First-principles data

Q: What does DFT-r2SCAN give for Mn incorporated on the Ga sublattice (Mn(Ga)) in monoclinic ZnGaInO₄ (P2/m) (ordered cations, spin moment of 4 μB in the 0 charge state and 5 μB in the -1 charge state) (remark: one charge would lose its carrier to a band; such values missed their lab check)?
A: The relaxation energy in charge state 0, from the equilibrium geometry of charge state -1 is 1.24 eV, the Huang–Rhys factor in charge state 0, starting from the geometry of charge state -1 is 28, the 1D effective phonon energy ħΩ, charge 0, 0/-1 CCD is 41 meV, the 1D effective phonon energy ħΩ, charge -1, 0/-1 CCD is 33 meV and the full width at half maximum of the emission band at 0 K for hole capture at charge -1 is 0.52 eV.

Task: estimate the LAK on r2SCAN geometries result for an O atom (neighbours Zn at 1.98 Å (which has 4 O), Zn at 1.98 Å (5 O), Ga at 2.13 Å (5 O), In at 2.24 Å (5 O); 3.35 Å from the defect) at an O vacancy (charge +1; the missing O was bonded to 1 In, 1 Ga and 1 Zn; nearest metals Ga at 1.7 Å, In at 2.0 Å, Zn at 2.5 Å, Ga at 3.2 Å and Ga at 3.5 Å) in amorphous 1:4:1 indium-gallium-zinc oxide (remark: not checked against measurements; a learned potential made the glass; this form is never the stable one in HSE06).
Answer: ¹⁷O isotropic hyperfine coupling constant -46.0 MHz, ¹⁷O hyperfine tensor eigenvalue closest to zero -34.2 MHz, oxygen-17 principal hyperfine parameter A of intermediate magnitude -34.5 MHz and ¹⁷O hyperfine principal value (largest in magnitude) -69.4 MHz

Task: estimate the rev-vdW-DF2 result for the surface reaction RhF_ad → Rh_ad + F_ad on B/Rh(111) (B precoverage 23.8 atoms nm⁻²) (cell cross-section 1.01 nm^2) (remark: this method missed its lab check on clean surfaces' barriers; the layer has a lower arrangement that the search missed; the saddle has no imaginary mode on a rigid slab; the surface itself rearranges; counts from the reactant's rearranged layer).
Answer: change in transition-state energy from the clean surface, with both energies relative to the gas -2.51 eV

Q: What does r2SCAN+rVV10 give for the etch step XeF2(g) → 2 F (each on 1 Ti) + Xe (on 1 Ti) (XeF2 breaking its Xe-F bond) on unpassivated TiC(100) surface (1.21 nm^2 surface supercell) (remark: not checked against measurements)?
A: The energy of reaction, separated reactants to product is -5.27 eV.

Task: estimate the HSE06 on r2SCAN+rVV10 geometries result for the 180° domain wall on (100) in polar orthorhombic (Pca21) HfO2 (with the tetragonal pattern reversed and the polar layers in register, strained across the polar axis by +3% along a and 0% along b) (remark: not checked against measurements).
Answer: theoretical E_g (of a single domain, on the supercell's k-mesh) 6.11 eV, theoretical E_g (with the walls, on the supercell's k-mesh) 5.71 eV, ΔE_VBM relative to a single domain 0.28 eV and conduction band edge relative to a single domain's -0.12 eV

Q: What does DFT-r2SCAN give for an O atom (bonded to 2 In, 1 Ga and 1 Zn; 3.38 Å from the defect) at an O vacancy (charge +2; the missing O was bonded to 2 In, 1 Ga and 1 Zn; nearest metals Zn at 2.2 Å, Ga at 2.4 Å, In at 2.4 Å, In at 2.6 Å and Zn at 3.5 Å) in amorphous In-Ga-Zn oxide (In:Ga:Zn = 2:1:1) (remark: not checked against measurements; a learned potential made the glass; without the cell's charged background, about 0.2 eV higher per unit of positive charge; with the core hole its sign may differ)?
A: The initial-state ΔBE(O 1s) vs. the O mean in the defect-free film is 0.21 eV and the O 1s BE shift (initial state only, same atom, defective minus pristine) is 0.34 eV.

Task: estimate the harmonic transition-state theory on r2SCAN+rVV10//rev-vdW-DF2 result for (CH₃)₃CN* decomposition to CH₃C(CH₂)(CH₃)N* + H* over Mo/N-terminated β-Mo₂N(001) (remark: the same calculation in rev-vdW-DF2 missed its lab check on barriers).
Answer: log10 of the rate constant of the forward reaction in s⁻¹ at 200 °C 5.0, log10 of the rate constant of the forward reaction in s⁻¹ at 300 °C 6.3, log10 of the rate constant of the forward reaction in s⁻¹ at 400 °C 7.3 and log10 of the reverse reaction rate per site in s⁻¹ at unit coverages and 300 °C 4.9

Q: What does RPBE//rev-vdW-DF2 give for the loss of one H atom from adsorbed CH₂CHCHCH to the Ru(0001) surface, leaving CHCHCHCH* and H*?
A: The forward activation barrier from the adsorbed reactant is 0.47 eV.

Q: What does DFT-r2SCAN give for interstitial Cu in alpha-Al2O3 (R-3c) (charge +1) (remark: rough, as an atom is too loosely held to be harmonic)?
A: The spring constant along the Cu–O axis for each of the 6 nearest O atoms is 4.8 eV/Å² and the spring constant along the Cu–Al axis for each of the 2 nearest Al atoms is 8.9 eV/Å².

Q: What does PBE0-D3(BJ) give for the gas-phase reaction Zn(allyl)Me → ZnMe + allyl (remark: not checked against measurements)?
A: The bond dissociation enthalpy (BDE) at 298 K is 225.5 kJ mol⁻¹ and the entropy change of the reaction at 298 K and 1 bar is 140 J/(mol K).

Q: What does DFT (LDA) give for wurtzite GaN alloyed with La at 4.17% of the cation sites (0 GPa, Ga₄₆La₂N₄₈ quasirandom supercell, single configuration) (remark: not checked against measurements)?
A: The stiffened longitudinal acoustic velocity along c is 7.74 km/s.

Task: estimate the DFT-r2SCAN result for interstitial H in amorphous In-Ga-Zn oxide (In:Ga:Zn = 1:1:4) (charge -1, as a hydroxyl whose O is bonded to Zn at 2.04 Å, Ga at 2.07 Å, Zn at 2.31 Å, with the next O 1.7 Å from H) (remark: a learned potential made the glass; this method's wavenumbers just missed their lab check).
Answer: harmonic vibrational frequency of the O-H stretch 3224 cm^-1, d_O-H 0.988 Å and Bader charge on H 0.61 e